{"compound": "Cd2Hg2SSe3", "space_group": "P3m1", "system": "neutral Se vacancy (site 2 of 3), 32-atom cell, from the pure elements", "method": "DFT-r2SCAN", "formation energy [eV]": 1.9}
{"compound": "In2Ti", "space_group": "Cmmm", "system": "(010) slab, 13.1 Å thick film", "method": "r2SCAN+SOC", "work function [eV]": 4.0}
{"compound": "ZnCo2Sc2", "space_group": "Immm", "method": "DFT-HSE06", "remark": "doubtful: it includes the strain energy of another functional's geometry", "formation energy [eV per atom]": -0.1}
{"compound": "Ni2PtCo3FeMn", "space_group": "P2/m", "method": "DFT-HSE06", "formation energy [eV per atom]": -0.3}
{"compound": "WNb8", "space_group": "I4/mmm", "system": "(110) slab, 6.9 Å thick film", "method": "DFT-PBEsol", "surface energy [J/m²]": 2.4}
{"compound": "PdScP", "space_group": "P-62m", "system": "(10-10) slab, 5.7 Å thick film", "method": "DFT-PBEsol", "density of states within about 0.2 eV of the Fermi level [states/eV per atom]": 0.528}
{"compound": "Ir4W3V", "space_group": "Imm2", "method": "DFT-HSE06", "density of states within about 0.4 eV of the Fermi level [states/eV per atom]": 0.469}
{"compound": "Mo7Ag", "space_group": "C2/m", "system": "Zn substituting for Ag, 1 in 4", "method": "r2SCAN+SOC", "remark": "doubtful: it includes the strain energy of another functional's geometry", "substitution energy [eV]": -1.4}